Simulation summary

## zinc-blende GaP (space group F-43m), interstitial H, charge +1
hybrid DFT (HSE06) results
d$_{NN}$(H–P): 1.41 Å
d$_{NN}$(H–Ga): 1.90 Å
distance from H to each of its 2nd to 4th closest Ga neighbours: 3.00 Å
distance from H to each of its 2nd to 4th closest P neighbours: 3.14 Å

## zinc-blende aluminum phosphide, H$_{i}$, charge state +1
DFT (r2SCAN) results
d$_{NN}$(H–P): 1.42 Å
d$_{NN}$(H–Al): 1.87 Å
d(H–Al) for the 2nd–3rd nearest Al atoms: 3.01 Å
separation between hydrogen and its 4th closest neighboring aluminum atom: 3.06 Å
separation of hydrogen from its 2nd nearest neighbouring phosphorus atom: 3.10 Å

## zinc-blende indium phosphide, H$_{i}$, charge state +1
DFT (r2SCAN) results
d$_{NN}$(H–P): 1.42 Å
d$_{NN}$(H–In): 2.16 Å
distance from H to each of its 2nd to 4th closest In neighbours: 3.22 Å